First-principles data

| crystal | system | theory | remark | second in-plane principal strain ε$_2$ of the electrode lattice-matched to the film (tension positive) [%] | electrode ε$_1$ (higher principal value, matched to film, tensile +) [%] |
|---|---|---|---|---|---|
| a shorted capacitor of tetragonal (P4mm) BaTiO3 (001) between Ir(001) electrodes | 17 cation planes thick, ending in BaO, fcc Ir strained to fit the film, abrupt single-domain model | r2SCAN+rVV10 | not checked against measurements | 3.1 | 3.1 |
| short-circuited IrAl/PbTiO$_3$/IrAl (001) heterostructure with Ir-terminated IrAl and with PbTiO$_3$ in the tetragonal P4mm phase | 17 cation planes thick, ending in PbO, CsCl-type IrAl strained to fit the film, abrupt single-domain model | r2SCAN+rVV10 | not checked against measurements | -8.3 | -8.3 |
| zero-bias junction of w-Al$_{0.67}$Sc$_{0.33}$N(0001) with Ti-terminated TiN(111) on both sides | 8 cation planes thick, ordered alloy with zigzag chains of the rarer cation, at +2% biaxial strain, rock-salt TiN strained to fit the film, abrupt single-domain model | r2SCAN+rVV10 | not checked against measurements | -3.7 | -3.2 |
| zero-bias junction of w-GaN(0001) with Hf-terminated HfN(111) on both sides | 8 cation planes thick, rock-salt HfN strained to fit the film, single domain | r2SCAN+rVV10 | not checked against measurements | -0.3 | -0.3 |
| short-circuited Pd(111)/wurtzite GaN(0001)/Pd(111) capacitor | 8 cation planes thick, fcc Pd strained to fit the film, abrupt single-domain model | r2SCAN+rVV10 | not checked against measurements | -0.1 | -0.1 |
| short-circuited SrNbO$_3$/KNbO$_3$/SrNbO$_3$ (001) capacitor with a tetragonal P4mm film and NbO$_2$-terminated electrodes | 17 cation planes thick, ending in KO, cubic perovskite SrNbO3 strained to fit the film, abrupt single-domain model | r2SCAN+rVV10 | not checked against measurements | -1.4 | -1.4 |
| orthorhombic (Pca2_1) Hf$_{0.5}$Zr$_{0.5}$O$_2$(001) ferroelectric capacitor with W(110) electrodes at zero bias | 10 cation planes thick, ordered alloy, bcc W strained to fit the film, abrupt single-domain model, polarization counted from cubic fluorite | r2SCAN+rVV10 | not checked against measurements | 0.3 | 2.1 |
| polar Pca2_1 Hf$_{0.5}$Zr$_{0.5}$O$_2$(001) slab between the Zr faces of two ZrB$_2$(0001) electrodes shorted together | 8 cation planes thick, ordered alloy, AlB2-type ZrB2 strained to fit the film, abrupt single-domain model, polarization counted from cubic fluorite | r2SCAN+rVV10 | not checked against measurements | -4.6 | -4.3 |
| short-circuited capacitor of (001)-oriented monoclinic Hf$_{0.5}$Zr$_{0.5}$O$_2$ (space group P21/c) with (110)-oriented molybdenum electrodes | 8 cation planes thick, ordered alloy, clamped to the polar phase's lattice, twofold axis a along the polar phase's long axis, bcc Mo strained to fit the film, abrupt single-domain model | r2SCAN+rVV10 | not checked against measurements | 0.7 | 2.6 |
| a shorted capacitor of polar (Pca21) ZrO2 (001) between Ni-ended NiSi2(001) electrodes | 8 cation planes thick, fluorite-type NiSi2 strained to fit the film, abrupt single-domain model, polarization counted from cubic fluorite | r2SCAN+rVV10 | not checked against measurements | -5.8 | -1.9 |
| a shorted capacitor of tetragonal (P4mm) BaTiO3 (001) between Ag(001) electrodes | 17 cation planes thick, ending in BaO, fcc Ag strained to fit the film, abrupt single-domain model | r2SCAN+rVV10 | not checked against measurements | -2.9 | -2.9 |
| MFM capacitor at 0 V (ferroelectric: Pca21 Hf$_{0.5}$Zr$_{0.5}$O$_2$ (111), both electrodes: Al (111)) | 6 cation planes thick, ordered alloy, fcc Al strained to fit the film, abrupt single-domain model, polarization counted from cubic fluorite | r2SCAN+rVV10 | not checked against measurements | -4.2 | -1.7 |